Within PBE, Al1 O4 Ta1 (space group P-4m2, tetragonal) (at 12 GPa) (remark: doubtful) is found to have a mean electron effective mass of 0.84 m_e.